First-principles data

With r²SCAN, we obtain for vacancy-mediated migration of Os in ditungsten carbide (W₂C) (P-31m) (on W's site, paired with a vacancy of W) (remark: not checked against measurements; activation energies built on it missed their lab check) a migration energy along [001] of 2.93 eV, an upper-bound activation energy for migration in three dimensions of 3.15 eV and an E_saddle,max (solute hops) − E_min (solute–vacancy pair) of 2.57 eV.

With harmonic transition-state theory on r2SCAN+rVV10//rev-vdW-DF2, we obtain for Si₃H₈(ads) → SiH₃SiH₂(ads) + SiH₃(ads) on NbSi₂(10-12) (Si termination, I precoverage 5.2 nm⁻²) (1.53 nm² cell) (remark: the same calculation in rev-vdW-DF2 missed its lab check on clean surfaces' barriers; an adsorbed state may be short-lived; DFT didn't follow the whole path) a log10(kf/s⁻¹) at 200 °C of 1.7, a log10(kf/s⁻¹) at 300 °C of 3.4 and a log10(kf/s⁻¹) at 400 °C of 4.6.

Calculations on Cu on the Ti site in tetragonal barium titanate (P4mm) with r2SCAN with HSE06 band edges (remark: the perfect host is probably unstable at 0 K; less sure for a partly filled d or f shell; a charge may not be stable; the host's gap is unsure; this method missed its lab check) yield a charge-state transition level (0/−1) referenced to the VBM of 0.45 eV and a charge-state transition level (0/−1) under the CBM of 2.86 eV.

Calculations on an O atom (neighbours In at 2.09 Å (which has 5 O), In at 2.13 Å (4 O), In at 2.29 Å (6 O), In at 2.30 Å (6 O); 2.55 Å from the defect) at an O vacancy (charge +2; the missing O was bonded to 3 In; nearest metals In at 2.2 Å, In at 2.5 Å, Ga at 2.7 Å, Zn at 2.7 Å and Zn at 2.8 Å) in amorphous indium gallium zinc oxide with an atomic ratio of In:Ga:Zn = 2:1:1 with r2SCAN with a full core hole (remark: such values missed their lab check; a learned potential made the glass; includes a lasting rearrangement of the glass) yield a ΔE_onset (O K-edge XAS, relative to the same atom without the defect) of -0.33 eV and an E_centroid(with defect) − E_centroid(without defect) for the same atom's O K-edge absorption of -0.09 eV.

With HSE06, we obtain for C on Al's site next to Ge on Al's site in alpha-Al2O3 (R-3c) (charge -1, spin 1/2, about C3 symmetry, nucleus: Al with 6 O at 1.84 to 2.00 Å, 4.4 Å from the atom with the most spin, mean of 3 alike) (remark: this charge is never the stable one; the isotropic part lacks core polarization) an isotropic hyperfine parameter a for ²⁷Al of 6.92 MHz and a ²⁷Al dipolar hyperfine coupling b (A∥ = a_iso + 2b) of 0.58 MHz.

Calculations on the reaction Si-H* + Sn(iPr)(NMe2)3 → Si-Sn(iPr)(NMe2)2* + HNMe2 (ligand exchange on a hydrogen-ended surface) on hydrogen-passivated Si(100)-2×1 surface with one H bonded to each dimer Si atom (1.18 nm² cell) with rev-vdW-DF2//r2SCAN+rVV10 (remark: not checked against measurements) yield an E_ads before reaction (negative = bound) of -0.69 eV, an energy of reaction ΔEr (reactants and products both separated) of -0.91 eV, an E_rxn at the preferred site among those considered (non-interacting reactants to non-interacting products) of -1.15 eV and an E(adsorbed products before desorption) − E(separated reactants) of -0.64 eV.

With ωB97M-V//ωB97X-D3(BJ), we obtain for the gas-phase protolysis Ir(CH2CHCHCH2)Cp + CH3OH → Ir(CH2CHCHCH2)(CH3O) + CpH (remark: this method missed its lab check on transition metals' reaction enthalpies) a ΔrH(298 K) of 181.1 kJ/mol, a ΔG_rxn (100 °C, 1 bar) of 171.4 kJ/mol, a ΔG_rxn (200 °C, 1 bar) of 169.4 kJ/mol, a ΔG_rxn (300 °C, 1 bar) of 167.6 kJ/mol and a ΔG_rxn (400 °C, 1 bar) of 165.8 kJ/mol.

With r2SCAN on HSE06 geometries, we obtain for a defect pair of an As vacancy and a Ga-on-As antisite in zinc-blende gallium arsenide (F-43m) (charge +2, spin 1/2, about Cs symmetry, nucleus: Ga with 1 Ga at 2.35 Å and 2 As at 2.43 to 2.44 Å, 2.35 Å from the atom with the most spin) (remark: probably depends on the cell's size) a site spin magnetisation (Voronoi-cell integration) of -0.003 electrons.

With HSE06, we obtain for Fe on the Ta site in ferroelectric lithium tantalate (with the pure elements as reservoirs) (remark: an unsure finite-size correction; a hybrid suits this metal reservoir poorly; not checked against measurements) a formation energy in the +5 charge state with the Fermi level at the valence band maximum of 4.10 eV.

Calculations on a defect pair of O on the P site and Be on the In site in cubic indium phosphide (F-43m) (charge 0, atom: In with 1 O at 2.18 Å and 3 P at 2.56 to 2.58 Å, 2.2 Å from the defect) with PBEsol ΔSCF on r2SCAN geometries (remark: such values missed their lab check, which had only other elements; one k-point can split like atoms by about 0.3 eV) yield an In 3d core-level shift relative to the perfect crystal of 0.20 eV.

Calculations on Bi interstitial in a-Ti₃₇Al₂₇C₃₆ (relaxed from the largest voids, mean over sites) with r²SCAN (remark: this method missed its lab check; a learned potential made the glass; other atoms move most in some hops; an estimate, as the glass settled further at some sites; single hops understate the barrier to diffusion) yield a solution energy at the easiest hop's saddle against bulk Bi of 3.42 eV.

With r²SCAN, we obtain for an O atom (bonded to 1 In and 2 Ga; 3.47 Å from the defect) at interstitial H (charge -1; as a hydroxyl; nearest metals Ga at 2.6 Å, Ga at 2.6 Å, Ga at 2.8 Å, Ga at 3.4 Å and Zn at 3.4 Å) in amorphous indium gallium zinc oxide with an atomic ratio of In:Ga:Zn = 2:3:1 (remark: not checked against measurements; a learned potential made the glass; it may ionize in a larger cell; metals trap two of the electrons, and in HSE06 such forms are almost never as stable as charge +1; without the cell's charged background, about 0.2 eV higher per unit of positive charge; with the core hole its sign may differ) an initial-state O 1s core-level shift (CLS) from the mean O binding energy in the defect-free film of 0.15 eV and an initial-state contribution to the O 1s binding energy shift, referenced to the same atom with no defect present of -0.02 eV.

Calculations on an N atom (in a molecule with no bond to the surface; bonded to H and 2 C; accepting an H bond from O, donating an H bond to O) of intact adsorbed HNEtMe on α-cristobalite SiO₂(101) slab with single (Q3) silanols at a coverage of 4.9 nm⁻² (coverage 0.61 per nm²) with PBEsol ΔSCF on r2SCAN+rVV10 geometries (remark: not checked against measurements; at best metastable, as a reacted form is lower) yield a core-level N 1s binding-energy shift (relative to N bonded to H and 2 C in gaseous HNEtMe) of 0.76 eV.

With PBEsol on HSE06 geometries, we obtain for an O vacancy with added H (charge +1; at the interface; nearest its centre are H at 0.0 Å, Si at 1.5 Å and Hf at 2.3 Å) in a stack of a-HfO₂ on a-SiO₂ (remark: atoms' shifts narrowly missed their lab check; one small model of the interface) an initial-state contribution to the defect-induced O 1s binding-energy shift of an atom 2.7 Å from the defect's center of 0.37 eV, an initial-state contribution to the defect-induced O 1s binding-energy shift of an atom 3.0 Å from the defect's center of 0.37 eV, an initial-state contribution to the defect-induced Si 2p binding-energy shift of an atom 3.1 Å from the defect's center of 0.45 eV, an initial-state contribution to the defect-induced O 1s binding-energy shift of an atom 3.2 Å from the defect's center of 0.20 eV, a change in O 1s binding energy on introducing the defect (initial-state model, single atom, lower in value of 2 kinds of site 3.3 Å from the defect centre) of 0.17 eV and a defect-induced O 1s BE shift without final-state effects (one atom 3.3 Å from the defect center, higher signed value of the 2 site types there) of 0.29 eV.

Calculations on layered hexagonal (held flat) ZnS with Mg on 41.7% of the cation sites (stress-free, one quasi-random Zn28Mg20S48 cell) with r²SCAN (remark: not checked against measurements) yield a unit-cell dimension a of 4.092 angstrom and a c of 5.589 angstrom.

With r²SCAN, we obtain for Cl hopping along the coincidence-site interface of Ir(111) with Si-terminated cubic 3C-SiC(111) (matched at 4:3 surface cells, rotated by 30°, SiC strained by 1.9% and 1.9%) (remark: this method missed its lab check; an idealized interface) an activation energy for diffusion along [-101] (including any defect formation energy) of 3.67 eV, an activation energy for diffusion along [1-21] (including any defect formation energy) of 3.67 eV, an activation energy in the easiest direction minus the bulk value of 0.48 eV and a lowest grain-boundary diffusion activation energy relative to bulk, including the segregation energy of -1.89 eV.